Formula  System  Theory  Remark  ΔBE(Ni 2p3/2) vs. the substrate peak [eV]
clean NiSi(010) surface (indexed in Pnma with b as the shortest axis)  surface Ni atom (bonded to 5 Si, and to F of the adsorbate; 0.3 Å above the adsorbate-free surface's top heavy atom) beside intact adsorbed TaF5, coverage = 0.89/nm2  RPBE ΔSCF on r2SCAN+rVV10 geometries  its lab check passed, but had no case like this; the thin slab distorts; the surface is metastable, as it has a lower form; partly dissociated, with a bond stretched by over 18%; at best metastable, as a reacted form is lower  -0.99